Simulation summary

Ti:HfO2 in the antipolar Pbca phase, 18.8 cation% Ti, stress-free, one quasi-random Hf26Ti6O64 cell | r2SCAN+rVV10 | mean Bader net atomic charge on titanium 2.36 e | mean Bader net atomic charge on hafnium 2.73 e | mean Bader net atomic charge on oxygen -1.33 e
monoclinic (P21/c) HfO2 with Ti on 6.25% of the cation sites, clamped to the polar phase's (111) plane at +3% biaxial strain, in its own lowest orientation, one quasi-random Hf30Ti2O64 cell | r2SCAN+rVV10 | mean Bader net atomic charge on titanium 2.35 e | mean Bader net atomic charge on hafnium 2.72 e | mean Bader net atomic charge on oxygen -1.35 e
cubic TiN (titanium nitride) (space group #225) | r2SCAN | ⟨q_Bader⟩ (Ti) 1.83 e | ⟨q_Bader⟩ (N) -1.83 e
Ti:Hf0.5Zr0.5O2 in the antipolar Pbca phase, 6.25 cation% Ti, clamped to the polar phase's (111) plane at 0% biaxial strain, in its own lowest orientation, one quasi-random Hf15Zr15Ti2O64 cell | r2SCAN+rVV10 | mean Bader net atomic charge on titanium 2.36 e | mean Bader net atomic charge on hafnium 2.73 e | mean Bader net atomic charge on zirconium 2.69 e | mean Bader net atomic charge on oxygen -1.34 e
tetragonal ZrO2:Ti (P42/nmc, Ti at 6.25% of cations), clamped to the polar phase's (001) plane at +1% biaxial strain, in its own lowest orientation, one quasi-random Zr30Ti2O64 cell | r2SCAN+rVV10 (remark: the tetragonal cell is distorted, and is tetragonal only on average) | mean Bader net atomic charge on titanium 2.33 e | mean Bader net atomic charge on zirconium 2.69 e | mean Bader net atomic charge on oxygen -1.33 e
tetragonal (P42/nmc) ZrO2 with Ti on 12.5% of the cation sites, stress-free, one quasi-random Zr28Ti4O64 cell | r2SCAN+rVV10 | mean Bader net atomic charge on titanium 2.34 e | mean Bader net atomic charge on zirconium 2.70 e | mean Bader net atomic charge on oxygen -1.33 e
Ti:HfO2 in the antipolar Pbca phase, 25 cation% Ti, stress-free, one quasi-random Hf24Ti8O64 cell | r2SCAN+rVV10 | mean Bader net atomic charge on titanium 2.36 e | mean Bader net atomic charge on hafnium 2.73 e | mean Bader net atomic charge on oxygen -1.32 e
tetragonal (P42/nmc) Hf0.5Zr0.5O2 with Ti on 12.5% of the cation sites, clamped to the polar phase's (111) plane at 0% biaxial strain, in its own lowest orientation, one quasi-random Hf14Zr14Ti4O64 cell | r2SCAN+rVV10 (remark: the tetragonal cell is distorted, and is tetragonal only on average) | mean Bader net atomic charge on titanium 2.35 e | mean Bader net atomic charge on hafnium 2.73 e | mean Bader net atomic charge on zirconium 2.70 e | mean Bader net atomic charge on oxygen -1.33 e
polar Pca2₁ phase of ZrO2 with 12.5 cat.% Ti, (001) film at 0% biaxial strain, one quasi-random Zr28Ti4O64 cell | r2SCAN+rVV10 | mean Bader net atomic charge on titanium 2.36 e | mean Bader net atomic charge on zirconium 2.69 e | mean Bader net atomic charge on oxygen -1.32 e
monoclinic (P21/c) ZrO2 with Ti on 9.38% of the cation sites, stress-free, one quasi-random Zr29Ti3O64 cell | r2SCAN+rVV10 | mean Bader net atomic charge on titanium 2.35 e | mean Bader net atomic charge on zirconium 2.68 e | mean Bader net atomic charge on oxygen -1.32 e
m-phase ZrO2 (P21/c) with a titanium content of 3.12% of all cations, stress-free, one quasi-random Zr31TiO64 cell | r2SCAN+rVV10 | mean Bader net atomic charge on titanium 2.35 e | mean Bader net atomic charge on zirconium 2.68 e | mean Bader net atomic charge on oxygen -1.34 e
non-polar orthorhombic (Pbcn) HfO2 with Ti on 9.38% of the cation sites, stress-free, one quasi-random Hf29Ti3O64 cell | r2SCAN+rVV10 | mean Bader net atomic charge on titanium 2.38 e | mean Bader net atomic charge on hafnium 2.74 e | mean Bader net atomic charge on oxygen -1.35 e